Within HSE06, CoAl$_4$ (I4/mmm) (remark: doubtful: it includes the strain energy of another functional's geometry) is found to have an energy of formation of -0.16 eV/atom. In experiments on CoAl4 (phase not stated), the formation enthalpy is -38.5 kcal/mol, or -0.334 eV/atom (298 K). Within SevenNet-l3i5 (machine-learned potential), Y$_4$C$_3$ (I$\bar{4}$3d) is found to have a volume of 17.2 Å³/atom.